Calculated properties

Ni₃Ge alloyed with 3.2% Cu occupying Ge sites; PBE; antiphase boundary energy on the cross-slip plane: 346 mJ/m²; change of the lattice constant by the solute: -0.0990 %; site-exchange energy: 0.54 eV